compound & space group & system & functional & remark & defect formation energy [eV] \\
\hline
WMoSeTe3 & - & neutral W vacancy in a sheet, 36-atom cell, from the pure elements & DFT-r2SCAN & - & 3.8 \\
ZrTi₂VN₄ & F222 & neutral titanium antisite on the vanadium site, 32-atom cell, from the pure elements & DFT-r2SCAN & doubtful: it includes the strain energy of another functional's geometry & -1.1 \\
Ta₃TiVC₅ & I4mm & neutral vacant carbon site (next to 5 Ta and 1 Ti), 50-atom cell, from the pure elements & DFT-PBEsol & - & 0.5 \\
ZrTiN & C2/m & neutral vacant nitrogen site, 36-atom cell, from the pure elements & DFT-HSE06 & doubtful: it includes the strain energy of another functional's geometry & 4.3 \\